At the r2SCAN+rVV10 level, HZO glass (Hf:Zr = 87:13) (remark: a learned potential made the glass; this method failed its lab check; its conductivities tend to be low) shows a κ_AF(100 K) of 0.417 W/(m·K), a κ_AF(150 K) of 0.582 W/(m·K), a κ_AF(200 K) of 0.709 W/(m·K), a κ_AF(250 K) of 0.801 W/(m·K), a κ_AF(400 K) of 0.951 W/(m·K) and a κ_AF(500 K) of 0.997 W/(m·K).
According to r2SCAN+rVV10, Hf-Zr-Ba-O glass (cation ratio Hf:Zr:Ba = 40:40:20) (remark: a learned potential made the glass; this method failed its lab check; its conductivities tend to be low) has a κ_AF(600 K) of 0.824 W/(m·K).
At the r2SCAN+rVV10 level, SiC1.273 glass (2.537 g/cm3) (remark: a learned potential made the glass; the glass is under strong stress; this method failed its lab check; its conductivities tend to be low) shows a κ_AF(600 K) of 1.42 W/(m·K).
At the r2SCAN+rVV10 level, amorphous As26Se41S33 (remark: a learned potential made the glass; this method failed its lab check; its conductivities tend to be low) shows a κ_AF(100 K) of 0.136 W/(m·K), a κ_AF(150 K) of 0.143 W/(m·K), a κ_AF(200 K) of 0.146 W/(m·K), a κ_AF(250 K) of 0.148 W/(m·K), a κ_AF(400 K) of 0.150 W/(m·K) and a κ_AF(500 K) of 0.150 W/(m·K).
At the r2SCAN+rVV10 level, Hf-Al-Zr-Ti-O glass (cation ratio Hf:Al:Zr:Ti = 59:18:18:5) (remark: a learned potential made the glass; this method failed its lab check; its conductivities tend to be low) shows a κ_AF(600 K) of 1.06 W/(m·K).
At the r2SCAN+rVV10 level, germanium-arsenic-selenium glass (38 at.% Ge, 21 at.% As and 41 at.% Se) (remark: a learned potential made the glass; this method failed its lab check; its conductivities tend to be low) shows a κ_AF(600 K) of 0.190 W/(m·K).
At the r2SCAN+rVV10 level, Hf-Y-Ta-O glass (cation ratio Hf:Y:Ta = 56:34:10) (remark: a learned potential made the glass; this method failed its lab check; its conductivities tend to be low) shows a κ_AF(100 K) of 0.426 W/(m·K), a κ_AF(150 K) of 0.584 W/(m·K), a κ_AF(200 K) of 0.699 W/(m·K), a κ_AF(250 K) of 0.781 W/(m·K), a κ_AF(400 K) of 0.911 W/(m·K) and a κ_AF(500 K) of 0.950 W/(m·K).
According to r2SCAN+rVV10, Si-P-O glass (cation ratio Si:P = 70:30) (remark: a learned potential made the glass; this method failed its lab check; its conductivities tend to be low) has a κ_AF(600 K) of 1.01 W/(m·K).
At the r2SCAN+rVV10 level, germanium-arsenic-selenium-sulfur glass (23 at.% Ge, 29 at.% As, 24 at.% Se and 24 at.% S) (remark: a learned potential made the glass; this method failed its lab check; its conductivities tend to be low) shows a κ_AF(600 K) of 0.171 W/(m·K).
According to r2SCAN+rVV10, Zr-Nb-O glass (cation ratio Zr:Nb = 60:40) (remark: a learned potential made the glass; this method failed its lab check; its conductivities tend to be low) has a κ_AF(100 K) of 0.463 W/(m·K), a κ_AF(150 K) of 0.656 W/(m·K), a κ_AF(200 K) of 0.794 W/(m·K), a κ_AF(250 K) of 0.892 W/(m·K), a κ_AF(400 K) of 1.05 W/(m·K) and a κ_AF(500 K) of 1.10 W/(m·K).
At the r2SCAN+rVV10 level, germanium-arsenic-tellurium glass (27 at.% Ge, 20 at.% As and 53 at.% Te) (remark: a learned potential made the glass; this method failed its lab check; its conductivities tend to be low) shows a κ_AF(600 K) of 0.139 W/(m·K).
At the r2SCAN+rVV10 level, amorphous Ta82Zr18 oxide (remark: a learned potential made the glass; this method failed its lab check; its conductivities tend to be low) shows a κ_AF(600 K) of 0.850 W/(m·K).
According to r2SCAN+rVV10, germanium-tellurium-selenium glass (34 at.% Ge, 42 at.% Te and 24 at.% Se) (remark: a learned potential made the glass; this method failed its lab check; its conductivities tend to be low) has a κ_AF(600 K) of 0.136 W/(m·K).
At the r2SCAN+rVV10 level, Hf16.7Zr12.4Mg4.4Sr2.9O59.8N3.8 glass (remark: a learned potential made the glass; this method failed its lab check; its conductivities tend to be low) shows a κ_AF(600 K) of 0.998 W/(m·K).
According to r2SCAN+rVV10, boron-carbon glass (38 at.% B and 62 at.% C, 3.042 g/cm3) (remark: a learned potential made the glass; the glass is under strong stress; this method failed its lab check; its conductivities tend to be low) has a κ_AF(600 K) of 3.12 W/(m·K).
At the r2SCAN+rVV10 level, Ti-Ba-O glass (cation ratio Ti:Ba = 59:41) (remark: a learned potential made the glass; this method failed its lab check; its conductivities tend to be low) shows a κ_AF(100 K) of 0.334 W/(m·K), a κ_AF(150 K) of 0.436 W/(m·K), a κ_AF(200 K) of 0.510 W/(m·K), a κ_AF(250 K) of 0.563 W/(m·K), a κ_AF(400 K) of 0.654 W/(m·K) and a κ_AF(500 K) of 0.683 W/(m·K).
At the r2SCAN+rVV10 level, amorphous In50Hf30Ga20 oxide (remark: a learned potential made the glass; this method failed its lab check; its conductivities tend to be low) shows a κ_AF(600 K) of 0.879 W/(m·K).
According to r2SCAN+rVV10, amorphous B68H32 at 1.469 g/cm³ (remark: a learned potential made the glass; this method failed its lab check; its conductivities tend to be low) has a κ_AF(600 K) of 0.659 W/(m·K).
According to r2SCAN+rVV10, Hf20.3Al18O49.3N12.3 glass (remark: a learned potential made the glass; this method failed its lab check; its conductivities tend to be low) has a κ_AF(600 K) of 1.04 W/(m·K).
At the r2SCAN+rVV10 level, amorphous Ta64Nb27Si9 oxide (remark: a learned potential made the glass; this method failed its lab check; its conductivities tend to be low) shows a κ_AF(600 K) of 0.826 W/(m·K).
According to r2SCAN+rVV10, germanium-silicon-selenium glass (8 at.% Ge, 36 at.% Si and 56 at.% Se) (remark: a learned potential made the glass; this method failed its lab check; its conductivities tend to be low) has a κ_AF(100 K) of 0.144 W/(m·K), a κ_AF(150 K) of 0.158 W/(m·K), a κ_AF(200 K) of 0.167 W/(m·K), a κ_AF(250 K) of 0.172 W/(m·K), a κ_AF(400 K) of 0.179 W/(m·K) and a κ_AF(500 K) of 0.181 W/(m·K).
At the r2SCAN+rVV10 level, Al-Nb-O glass (cation ratio Al:Nb = 61:39) (remark: a learned potential made the glass; this method failed its lab check; its conductivities tend to be low) shows a κ_AF(600 K) of 1.26 W/(m·K).
According to r2SCAN+rVV10, Si0.5C0.5:H glass (24 at.% H, 1.773 g/cm3) (remark: a learned potential made the glass; this method failed its lab check; its conductivities tend to be low) has a κ_AF(100 K) of 0.281 W/(m·K), a κ_AF(150 K) of 0.414 W/(m·K), a κ_AF(200 K) of 0.508 W/(m·K), a κ_AF(250 K) of 0.575 W/(m·K), a κ_AF(400 K) of 0.685 W/(m·K) and a κ_AF(500 K) of 0.721 W/(m·K).
At the r2SCAN+rVV10 level, Nb-doped TiO2 glass (12 cation % Nb) (remark: a learned potential made the glass; this method failed its lab check; its conductivities tend to be low) shows a κ_AF(600 K) of 1.35 W/(m·K).
At the r2SCAN+rVV10 level, W-doped Ta2O5 glass (16 cation % W) (remark: a learned potential made the glass; this method failed its lab check; its conductivities tend to be low) shows a κ_AF(600 K) of 0.705 W/(m·K).
At the r2SCAN+rVV10 level, Ti-Hf-Al-O glass (cation ratio Ti:Hf:Al = 50:33:17) (remark: a learned potential made the glass; this method failed its lab check; its conductivities tend to be low) shows a κ_AF(600 K) of 1.24 W/(m·K).
At the r2SCAN+rVV10 level, Si20.7Al13.8La6.1O36.3N23.2 glass (remark: a learned potential made the glass; this method failed its lab check; its conductivities tend to be low) shows a κ_AF(100 K) of 0.400 W/(m·K), a κ_AF(150 K) of 0.606 W/(m·K), a κ_AF(200 K) of 0.761 W/(m·K), a κ_AF(250 K) of 0.875 W/(m·K), a κ_AF(400 K) of 1.07 W/(m·K) and a κ_AF(500 K) of 1.14 W/(m·K).
According to r2SCAN+rVV10, Hf-Ti-Sc-O glass (cation ratio Hf:Ti:Sc = 35:34:31) (remark: a learned potential made the glass; this method failed its lab check; its conductivities tend to be low) has a κ_AF(100 K) of 0.439 W/(m·K), a κ_AF(150 K) of 0.648 W/(m·K), a κ_AF(200 K) of 0.805 W/(m·K), a κ_AF(250 K) of 0.918 W/(m·K), a κ_AF(400 K) of 1.10 W/(m·K) and a κ_AF(500 K) of 1.16 W/(m·K).
At the r2SCAN+rVV10 level, Si:H glass (12.5 at.% H, 2.4 g/cm3) (remark: a learned potential made the glass; this method failed its lab check; its conductivities tend to be low) shows a κ_AF(100 K) of 0.424 W/(m·K), a κ_AF(150 K) of 0.554 W/(m·K), a κ_AF(200 K) of 0.631 W/(m·K), a κ_AF(250 K) of 0.678 W/(m·K), a κ_AF(400 K) of 0.742 W/(m·K) and a κ_AF(500 K) of 0.759 W/(m·K).
At the r2SCAN+rVV10 level, Si-P-Al-O glass (cation ratio Si:P:Al = 61:25:14) (remark: a learned potential made the glass; the cells have voids; this method failed its lab check; its conductivities tend to be low) shows a κ_AF(100 K) of 0.425 W/(m·K), a κ_AF(150 K) of 0.587 W/(m·K), a κ_AF(200 K) of 0.701 W/(m·K), a κ_AF(250 K) of 0.784 W/(m·K), a κ_AF(400 K) of 0.934 W/(m·K) and a κ_AF(500 K) of 0.989 W/(m·K).
According to r2SCAN+rVV10, silicon-antimony-selenium glass (19 at.% Si, 27 at.% Sb and 54 at.% Se) (remark: a learned potential made the glass; this method failed its lab check; its conductivities tend to be low) has a κ_AF(600 K) of 0.128 W/(m·K).
According to r2SCAN+rVV10, Al-Ti-La-O glass (cation ratio Al:Ti:La = 65:19:16) (remark: a learned potential made the glass; this method failed its lab check; its conductivities tend to be low) has a κ_AF(100 K) of 0.450 W/(m·K), a κ_AF(150 K) of 0.685 W/(m·K), a κ_AF(200 K) of 0.863 W/(m·K), a κ_AF(250 K) of 0.994 W/(m·K), a κ_AF(400 K) of 1.21 W/(m·K) and a κ_AF(500 K) of 1.29 W/(m·K).